Calculated properties

We ran RPBE on an As–O defect pair (As<sub>Ge</sub>–O<sub>i</sub>) in Ge (germanium) (in the +1 charge state, C1 point group, lattice fixed at experiment) and found that its mean distance from O to 2 Ge neighbours (for the defect's O, 64-site cell, one k-point) is 1.798 Å.